DFT results

Crystal & Space group & Method & Result \\
\hline
hcp Re & P6$_{3}$/mmc & DFT (r2SCAN) & states at the Fermi level 0.71 per eV per atom \\
Pu$_{2}$PaTl$_{2}$S$_{6}$ & C2/m & r²SCAN+rVV10 & volume 29 Å³ per atom \\
YAuSnTe3 & P21/m & r²SCAN+rVV10 & energy above hull 74 meV/atom; cohesive energy 3.93 eV/atom; density 7.37 g/cm³; formation energy with spin-orbit coupling -0.725 eV/atom \\
Ru$_{2}$SrGeP & I4mm & DFT (r2SCAN) & electrons per atom (filled shells, Ru 4d) 7.6; band centre from the Fermi level (filled shells, Ru 4d) -2.47 eV; electrons per atom (filled shells, Ge 4s) 1.5; band centre from the Fermi level (filled shells, Ge 4s) -8.96 eV; electrons per atom (filled shells, Ge 4p) 2.9; band centre from the Fermi level (filled shells, Ge 4p) -3.24 eV \\
IrMo$_{2}$Ti$_{8}$ & C2/m & DFT (r2SCAN) & reflectance (450 nm) 53 %; reflectance (550 nm) 55 %; reflectance (633 nm) 56 %; reflectance (650 nm) 56 % \\
BiIrSb & P2$_{1}$/c & DFT (r2SCAN) & volume 24 Å³ per atom \\
GaCoPr & Pnma & DFT (r2SCAN) & electrons per atom (filled shells, Pr 5d) 2.5; band centre from the Fermi level (filled shells, Pr 5d) -2.00 eV; electrons per atom (filled shells, Co 3d) 7.7; band centre from the Fermi level (filled shells, Co 3d) -2.15 eV; electrons per atom (filled shells, Ga 4s) 1.2; band centre from the Fermi level (filled shells, Ga 4s) -6.50 eV \\
Al$_{4}$PtRh$_{2}$Ni & R$\bar{3}$m & DFT (r2SCAN) & mean Bader charge (Ni) -1.26 e; mean Bader charge (Rh) -2.25 e; mean Bader charge (Pt) -2.43 e; mean Bader charge (Al) 2.05 e \\
Be$_{2}$Ni$_{3}$Si$_{2}$ & R3m & DFT (r2SCAN) & absorption of a small sphere in water (400 to 700 nm) 25 μm²/μm³; absorption of a small sphere in water (700 to 1350 nm) 5.9 μm²/μm³ \\
Ru$_{3}$Ba$_{4}$O$_{10}$ & I4/mmm & DFT (r2SCAN) & electrons per atom (filled shells, Ba 5p) 5.9; band centre from the Fermi level (filled shells, Ba 5p) -12.15 eV; electrons per atom (filled shells, Ru 4d) 5.9; band centre from the Fermi level (filled shells, Ru 4d) -3.96 eV; electrons per atom (filled shells, O 2p) 5.0; band centre from the Fermi level (filled shells, O 2p) -3.97 eV \\
C$_{16}$H$_{24}$N$_{6}$O$_{10}$ & P$\bar{1}$ & r²SCAN+rVV10 shifted to the HSE06 gap & refractive index at 589 nm (at 18° from a) 1.58; refractive index at 589 nm (at 19° from c) 2.04; refractive index at 589 nm (at 22° from b) 2.55 \\
MoTaC & P3m1 & DFT (r2SCAN) & mean interband ε2 from 800 to 2500 nm 23 \\
TlK$_{2}$BO$_{3}$ & Pmmn & r²SCAN shifted to the HSE06 gap & onset of direct absorption at 1 per μm 3.51 eV; calculated onset above band gap 0.02 eV; onset of direct absorption at 10 per μm 4.44 eV; direct absorption at 589 nm 0.00 per μm; efficiency of an ideal solar cell 0.5 μm thick by direct absorption 1.2 % \\
Ta$_{3}$Sr$_{4}$O$_{10}$ & I4/mmm & DFT (r2SCAN) & mean Bader basin volume (Sr) 16.8 Å³; mean Bader basin volume (Ta) 9.8 Å³; mean Bader basin volume (O) 13.6 Å³ \\
CoSb$_{2}$O$_{3}$Cl$_{2}$ & P$\bar{1}$ & r²SCAN+U+rVV10 & mean Bader basin volume (Co) 10.0 Å³; mean Bader basin volume (Sb) 21.5 Å³; mean Bader basin volume (O) 13.0 Å³; mean Bader basin volume (Cl) 29.0 Å³ \\
SrAu2 & Imma & DFT (r2SCAN) & colour CIELAB (L*) 75; colour CIELAB (a*) -7; colour CIELAB (b*) 1; colour CIELAB (C*) 7 \\
NbP$_{2}$S$_{8}$ & P$\bar{4}$n2 & hybrid DFT (HSE06) & calculated least direct gap 2.49 eV; calculated band gap with spin-orbit coupling 2.47 eV \\
Sn$_{3}$Gd$_{5}$ & P6$_{3}$/mcm & DFT (r2SCAN) & electrons per atom (filled shells, Sn 5p) 3.1; band centre from the Fermi level (filled shells, Sn 5p) -1.74 eV \\
CsBC3ClF9 & P213 & DFT (r2SCAN) & calculated least direct gap 7.39 eV \\
MgNiO$_6$Pu & C2/c & r²SCAN+U & electron density of states mass 3.0 m_e; effective density of conduction states at 300 K 1.3e+20 per cm³; distance to the next conduction band of its spin 0.00 eV; distance to the conduction bottom of the other spin 0.60 eV; hole mass 2.9 m_e; hole density of states mass 4.0 m_e \\
Eu3Rh4Al12 & P63/mmc & DFT (r2SCAN) & mean Bader basin volume (Eu) 18.9 Å³; mean Bader basin volume (Rh) 33.1 Å³; mean Bader basin volume (Al) 11.4 Å³ \\
TiMoB3 & Cmcm & DFT (r2SCAN) & shear modulus 237 GPa; Young's modulus 560 GPa; Poisson ratio 0.18; density 6.36 g/cm³; hydrostatic bulk modulus 290 GPa; universal anisotropy index 0.13 \\
RuBrF3 & Cmmm & r²SCAN+rVV10 & Neel temperature 18 K; mean field temperature 91 K; Curie Weiss temperature -143 K; magnon bandwidth 17 meV; fastest magnon speed 7.9 km/s \\
Na2PbCoO4 & I-4 & r²SCAN+U & site moments (Co) 2.49 μB; site moments (O) 0.05 μB \\